| formula | symmetry | system | functional | result |
|---|---|---|---|---|
| V-Mn-Co-Ga compound VMnCo4Ga2 | R-3m | (0001) biaxial strain, ε = +3% | r²SCAN | mean density of states in a window of roughly ±0.4 eV centred on EF 0.617 states/eV per atom; spin polarization near EF 16.89 %; largest atomic spin magnetic moment 3.454 μ_B; strain energy Es 25.12 meV per atom; half-trace of the in-plane stress tensor (compression negative) 10.70 GPa |
| Sn7Ge6Si | R3m | - | LAK | mean density of states in a window of roughly ±0.4 eV centred on EF 0.047 states/eV per atom |
| calcium copper oxide CaCu2O3 | Pmmn | (001) biaxial strain, ε = -1% | GGA-PBEsol | mean density of states in a window of roughly ±0.4 eV centred on EF 0.278 states/eV per atom; strain energy Es 1.292 meV per atom; half-trace of the in-plane stress tensor (compression negative) -1.777 GPa |
| hafnium cobalt germanide HfCoGe | Pnma | (010) biaxial strain, ε = +4.5% | v2-sregTM | mean density of states in a window of roughly ±0.4 eV centred on EF 0.730 states/eV per atom |
| Pd2As | Cmc21 | - | r²SCAN | mean density of states in a window of roughly ±0.4 eV centred on EF 0.361 states/eV per atom |
| Ni4CoCu3O8 | R-3m | on the lattice of Pd4CoCu3O8 | BEEF-vdW | mean density of states in a window of roughly ±0.4 eV centred on EF 1.024 states/eV per atom; spin polarization near EF -16.56 %; largest atomic spin magnetic moment 0.430 μ_B |
| Pd-Ni-Cu-In compound PdNi4Cu4In3 | P3m1 | - | r²SCAN | mean density of states in a window of roughly ±0.4 eV centred on EF 0.513 states/eV per atom |
| Co2AlSi | Fm-3m | spins alternating (110) planes | GGA-PBEsol | mean density of states in a window of roughly ±0.4 eV centred on EF 0.759 states/eV per atom; largest atomic spin magnetic moment 0.000 μ_B; total energy with respect to the ferromagnetically initialised solution 29.82 meV per Co atom |